amorphous Ba₂Sc₂O₅/SiGe₃ heterojunction by r²SCAN with hybrid band edges (remark: a learned potential made the glass; this method failed its lab check) => conduction-band edge of Ba₂Sc₂O₅ above that of SiGe₃ 2.326 eV
film of Mg₂Cu on In₂AsP(001) by r²SCAN with HSE06 band edges (remark: this method failed its lab check) => φBn -0.30 eV
film of lutetium on zinc sulfide (001) by r²SCAN with HSE06 band edges (remark: this method failed a lab check: a barrier's change between two contacts on one III–V crystal; this method failed a lab check: a barrier's change between two nitrides or other such compounds on Si or Ge) => φBn 1.04 eV, φBp 2.32 eV
titanium disilicide (010) (Fddd)/silica(101) (I-42d) interface by r²SCAN+rVV10 with HSE06 band edges (remark: this method failed a lab check: a barrier's change between two metals on one substrate) => φBn 2.36 eV, φBp 5.47 eV
film of yttrium on InGaAs₂(001) by r²SCAN with HSE06 band edges (remark: this method failed a lab check: a barrier's change between two contacts on one III–V crystal; this method failed a lab check: a barrier's change between two nitrides or other such compounds on Si or Ge) => φBn -0.35 eV
tantalum(110)/lead chlorofluoride (001) interface by r²SCAN+rVV10 with HSE06 band edges (remark: this method failed a lab check: a barrier's change between two metals on one substrate) => φBn 0.45 eV
α-cristobalite-structured silica(001) with a tin(100) overlayer by r²SCAN+rVV10 with HSE06 band edges => φBn 1.91 eV
copper(111)/tin monosulfide (100) interface by r²SCAN+rVV10 with HSE06 band edges (remark: this method failed a lab check: a barrier's change between two metals on one substrate) => φBn 0.31 eV